Calculated properties

Within DFT (r2SCAN), the (101̄0) face of hexagonal CaCuIn in P6̄2m (slab thickness = 6.4 Å) is found to have a work function of 2.77 eV. The (001) face of tetragonal CsAgBr₂ in P4/nmm (slab thickness = 10.1 Å) was studied in PBEsol+D3(BJ) (remark: doubtful: it includes the strain energy of another functional's geometry), where its surface energy equals 0.21 J/m².